Simulation summary

We ran GGA-PBEsol on Cs2SiH6 (Fm-3m) and found that its calculated smallest direct gap is 2.758 eV.
We ran HSE06 hybrid DFT on ZrBa₂Li₂S₅ (C2/m, no. 12) ((001) in-plane biaxial strain of -0.5%) and found that its calculated smallest direct gap is 2.246 eV.
We ran PBEsol+D3 on In₂AgCuSe₂Te₂ (P1, no. 1) (remark: doubtful: the gap is so narrow that the bands may be crossed or inverted) and found that its calculated smallest direct gap is 0.061 eV.
We ran optB88-vdW on Cd3Hg2Zn3S8 (P3m1) and found that its calculated smallest direct gap is 0.538 eV.
When HfBa₂Se₄ (I4/mmm, no. 139) is calculated with DD-RSH-CAM, the calculated smallest direct gap is 1.588 eV.
When KAgSnF6 (P312) is calculated with DFT-LDA, the calculated smallest direct gap is 2.221 eV.
We ran BEEF-vdW on Ga₆InP₇ (I4̄m2, no. 119) (at the lattice parameters of InGa₆As₇) and found that its calculated smallest direct gap is 0.264 eV.
We ran HSE06 hybrid DFT on Zr₂HfSiC₄ (P3m1, no. 156) ((112̄0) in-plane biaxial strain of +1.5%) and found that its calculated smallest direct gap is 1.698 eV.
We ran GGA-PBEsol on Li3Nb2BiO9 (P-3m1) and found that its calculated smallest direct gap is 1.912 eV.
When vacancy-ordered double perovskite rubidium hexabromostannate(IV) (Fm3̄m, no. 225) ((001) in-plane biaxial strain of +0.75%) is calculated with PBE0@PBE, the calculated smallest direct gap is 3.050 eV.
When InMn₂AgTe₄ (I4̄2m, no. 121) ((001) in-plane biaxial strain of -0.75%) is calculated with mBJ, the calculated smallest direct gap is 1.833 eV.
When IrTaGe (F4̄3m, no. 216) ((110) in-plane biaxial strain of -2%) is calculated with DFT-LDA, the calculated smallest direct gap is 1.607 eV.
When Na2HgCl4 (Cmmm) is calculated with HSE06 hybrid DFT, the calculated smallest direct gap is 3.788 eV.
We ran HISS on ordered CdSe₀.₅S₀.₂₅Te₀.₂₅ (Pm, no. 6) and found that its calculated smallest direct gap is 1.527 eV.
When ordered CdGeP₁.₅Sb₀.₅ (C2, no. 5) is calculated with HSE06 hybrid DFT, the calculated smallest direct gap is 1.053 eV.
When Al₂InNAs₂ (P3m1, no. 156) ((0001) in-plane biaxial strain of -1.5%) is calculated with r²SCANh (remark: doubtful: the k-mesh, or the interpolation on it, may be too coarse), the calculated smallest direct gap is 0.211 eV.